crystal, space group, functional, result
ordered Ba0.25Sr0.5Ca0.25Te, "P2/m, #10", r2SCAN+rVV10, stiffness coefficient c44 30.7 GPa; stiffness coefficient c55 30.7 GPa; stiffness coefficient c66 22.7 GPa; stiffness coefficient c15 -10.6 GPa; stiffness coefficient c25 10.7 GPa; stiffness coefficient c35 0.0 GPa
VCr3Ir4, I4/mmm, r²SCAN, stiffness coefficient c11 349 GPa; stiffness coefficient c12 164 GPa; stiffness coefficient c13 190 GPa; stiffness coefficient c33 372 GPa; stiffness coefficient c44 175 GPa; stiffness coefficient c66 202 GPa